Simulation summary

* InS(010) with a Sr2Nb2O7(010) overlayer: r²SCAN+rVV10 with HSE06 band edges valence offset (film less substrate) -2.64 eV, conduction offset (film less substrate) -0.472 eV
* Ru4Si3(001)/GaGeTe(0001): r²SCAN+rVV10 (remark: this method failed a lab check: work of separation) work of separation 0.777 J/m²
* RuAl2(001) with a TeO2(100) overlayer: r²SCAN+rVV10 with HSE06 band edges valence offset (film less substrate) -3.46 eV, conduction offset (film less substrate) 0.0701 eV
* Sm(0001)/Cr(111): r²SCAN+rVV10 work of separation 3.26 J/m², shortest distance across 2.65 Å, contact potential -0.383 eV
* Co2MnSn(110)/Sc2Te3(001): r²SCAN+rVV10 shortest distance across 2.53 Å, interface dipole 0.0780 eV
* Ta3N5(001)/B6P(01-12): r²SCAN+rVV10 work of separation 3.36 J/m², shortest distance across 1.50 Å, interface dipole -2.07 eV
* monolayer Sb2Te3 on VTe2: r²SCAN+rVV10 with HSE06 band edges (remark: this method failed a lab check: a barrier's change between two contacts, against spectra) electron barrier 0.308 eV, hole barrier 0.426 eV
* P3121 BaZnO2(10-10) on P63/mmc MoSe2(0001): r²SCAN+rVV10 with HSE06 band edges valence offset (film less substrate) -0.719 eV, conduction offset (film less substrate) 1.86 eV
* KBiS2(10-14)/TlBiS2(10-14): r²SCAN+rVV10 work of separation 0.734 J/m², shortest distance across 2.84 Å, interface dipole -0.474 eV
* film of Hf2Ta2O9 on GaN: r²SCAN with hybrid band edges (remark: a learned potential made the glass) hole barrier 1.34 eV
* Ca(110)/BeTe(110): r²SCAN+rVV10 (remark: this method failed a lab check: work of separation) work of separation 1.24 J/m²
* SrGeSe2 (Pnma): r²SCAN+rVV10 magnetic moment 0.00 μB per atom
* monolayer PtSe2 on Re(10-10): r²SCAN+rVV10 (remark: the sheet didn't stay whole) unrelaxed work of separation 4.19 J/m², spacing 1.80 Å, work function of the contact 4.82 eV, change of vacuum level on adding the sheet 0.459 eV
* NdS2(100)/Sb2Se3(100): r²SCAN+rVV10 work of separation 0.375 J/m², shortest distance across 3.11 Å, interface dipole 0.312 eV
* BaO(100)/orthorhombic BaTiO3(100): r²SCAN+rVV10 work of separation 3.10 J/m², shortest distance across 1.94 Å, interface dipole -3.05 eV
* ordered Mg0.25Zn0.75Se (I-42m, no. 121): HSE06 hybrid DFT complexity factor of the electrons in HSE06 1, electron mass in HSE06, in the lightest direction 0.16 mₑ, electron mass in HSE06, in the heaviest direction 0.16 mₑ, least vertical distance from the electrons' band to the next, near its edge, in HSE06 1.16 eV, assured complexity factor of the electrons in HSE06 1, assured density-of-states mass of the electrons in HSE06 0.16 mₑ
* TlTh2 (I4/mcm, no. 140): r2SCAN meta-GGA smallest cell that fits diamond(001) within 2% 190 Å², strain at the best simple match to diamond(001) 18.5 %
* BaMg2Bi2(0001)/CaBr2(110): r²SCAN+rVV10 work of separation 0.266 J/m², shortest distance across 2.71 Å, interface dipole 0.0887 eV
* Bi2In4S9(100) with a Th(100) overlayer: r²SCAN+rVV10 with HSE06 band edges (remark: this method failed a lab check: a barrier's change between two metals on one substrate) electron barrier 0.201 eV, hole barrier 2.10 eV
* P-3m1 ZrS2(0001) on Fm-3m Mg2Ge(110): r²SCAN+rVV10 work of separation 0.613 J/m², shortest distance across 2.46 Å, interface dipole 1.63 eV
* Pt3Te4(0001)/Rb2PbCl6(111): r²SCAN+rVV10 (remark: this method failed a lab check: work of separation) work of separation 0.319 J/m²
* Fm-3m Ir(100) on Amm2 KNbO3(100), fit 2: r²SCAN+rVV10 (remark: this method failed a lab check: work of separation) work of separation 0.600 J/m²
* interface between Tb and InP(001): r2SCAN meta-GGA interface energy -3.36 J/m²
* Fm-3m Cu(100) on Pm-3m SrTiO3(100): r²SCAN+rVV10 (remark: this method failed a lab check: work of separation) work of separation 1.35 J/m²